Simulation summary

Ir(111) on top of Sr-ended SrZrO3(010)
functional: r2SCAN+rVV10
interfacial separation: 2.32 Å

2D heterostructure MoSeS/In2Se3-oct
functional: r2SCAN+rVV10 with HSE06 band edges
remark: this method failed a lab check: barrier for holes
valence band discontinuity ΔEv (positive if higher in In2Se3-oct): -0.514 eV

Zr3GeO8(101) grown on Mg2Ge(110)
functional: r2SCAN+rVV10
work of separation per unit area: 1.95 J/m²
shortest interatomic distance across the interface: 1.94 Å

InAsP (P content 75%)–InP heterointerface on InP(110)
functional: HSE06 with spin–orbit coupling
conduction band discontinuity ΔEc (positive if higher in InP): 0.086 eV
valence band discontinuity ΔEv (positive if higher in InAs0.25P0.75): 0.185 eV
calculated band gap Eg of InAs0.25P0.75: 1.114 eV
calculated band gap Eg of InP: 1.384 eV

CuAl2(110) grown on Pd(111)
functional: r2SCAN+rVV10
work of separation per unit area: 4.77 J/m²
shortest interatomic distance across the interface: 2.42 Å
contact potential difference Φ(CuAl2) − Φ(Pd): -0.83 eV

Cmcm YSi(010) on P63/mmc LaSeF(10-12)
functional: r2SCAN+rVV10
shortest interatomic distance across the interface: 2.22 Å
interface dipole potential step ΔV: -0.54 eV

zinc-blende BN(100) grown on SrGeO3(11-1)
functional: r2SCAN+rVV10
work of separation per unit area: 1.41 J/m²
shortest interatomic distance across the interface: 1.37 Å
interface dipole potential step ΔV: 1.23 eV

V3B2 on AlGaAs2(001)
functional: r2SCAN with HSE06 band edges
remark: this method failed its lab check
n-SBH: 0.65 eV
p-SBH: 1.09 eV

BaAg5(11-21) grown on FeP2(010)
functional: r2SCAN+rVV10
shortest interatomic distance across the interface: 2.53 Å
interface dipole potential step ΔV: -1.94 eV

BaSrTi2O6(100) [perovskite (110)] grown on cubic ZnS(110)
functional: r2SCAN+rVV10
work of separation per unit area: 0.58 J/m²
shortest interatomic distance across the interface: 1.99 Å
interface dipole potential step ΔV: -1.23 eV

Pnma MoGe2(001) on Fm-3m Li2Se(110)
functional: r2SCAN+rVV10
remark: this method failed a lab check: work of separation
work of separation per unit area: 0.78 J/m²

Rh/CdS(000-1) stack
functional: DFT (r2SCAN)
specific interfacial energy: 0.89 J/m²

BaO(100) grown on SiC(100) [F-43m]
functional: r2SCAN+rVV10
shortest interatomic distance across the interface: 2.82 Å

triclinic HfZrO4(101) [baddeleyite (-101)]/AuBr(001)
functional: r2SCAN+rVV10 with HSE06 band edges
valence band discontinuity ΔEv (positive if higher in HfZrO4): -1.15 eV
conduction band discontinuity ΔEc (positive if higher in HfZrO4): 1.72 eV

Bi(0001) on top of Mo2N(100)
functional: r2SCAN+rVV10
interface separation energy: 1.20 J/m²
adhesion energy Wad (capped at twice the metal's surface energy): 0.62 J/m²
Young–Dupré contact angle: 0 °
interfacial separation: 2.51 Å

amorphous P0.7La0.3O2.2 on 4H-SiC
functional: r2SCAN with hybrid band edges
remark: a learned potential made the glass
hole barrier height: 2.033 eV